{"formula": "monoclinic Cd3S2Te", "sg": "#8", "case": "biaxially strained by +4.5% in the (001) plane", "xc": "evGW@r2SCAN", "calculated smallest direct gap [eV]": 1.539}
{"formula": "triclinic C12H8N2O4", "sg": "#2", "case": "under 1 GPa", "xc": "HSE06+D3", "calculated smallest direct gap [eV]": 3.537, "hole mass (harmonic mean over directions) [m_e]": 3.801}